crystal, case, method, remark, "impurity segregation energy from substitutional solution in bulk molybdenum, energetically most favourable site (negative if bound) [eV]"
"Bi in bcc Mo at the Σ = 3 symmetric tilt boundary, GB plane (111), rotation axis [1-10]", Γ = 1/0.69 atoms/nm², r2SCAN, this method missed its lab check, -1.76